At the DFT-r2SCAN level, amorphous SiO2 (densified) containing one interstitial Co atom (q = +1, ensemble mean over amorphous models, lowest-energy site in each) (remark: this method missed its lab check; the glass is a bond-switching model) shows a minimum interatomic distance to Co of 2.17 angstrom. According to DFT-r2SCAN, an additional cobalt atom in an amorphous Si-rich SiN:H matrix with 13 atomic percent hydrogen (q = +3, ensemble mean over amorphous models, lowest-energy site in each) (remark: this method missed its lab check; the glass is a bond-switching model; charge or spin leaves the guest in some cells; an electronic state is unsure) has a minimum interatomic distance to Co of 1.66 angstrom. According to DFT-r2SCAN, interstitial Co in a-C:H (36 at.% H) (q = -1, ensemble mean over amorphous models, lowest-energy site in each) (remark: this method missed its lab check; the glass is a bond-switching model; charge or spin leaves the guest in some cells) has a minimum interatomic distance to Co of 1.74 angstrom.